When Hf12Co3Pt (space group Fm-3) is calculated with MACE-MPA-0 (machine-learned potential) (remark: doubtful: the cell and its end members may not have kept one structure), the ΔE_mix vs. Pm-3n Hf3Pt and Pm-3n Hf3Co is -8.261 meV atom⁻¹.
When In replacing Sn (In_Sn) (next to 3 S) in Sn2SSe (space group R3m) (1-in-14 replacement) is calculated with vdW-DF-cx (remark: doubtful: it includes the strain energy of another functional's geometry), the substitution energy is 0.12 eV.
We ran r2SCAN+rVV10 on MgNi2In (space group P63/mmc) and found that its mean atomic volume is 14.8 Å³ per atom.
When P replacing S (P_S) (site 4 of 4) in TaW3S8 (space group Imm2) (1-in-16 replacement) is calculated with GFN1-xTB (tight binding), the N(E) within ~0.4 eV of EF is 0.334 states/eV per atom.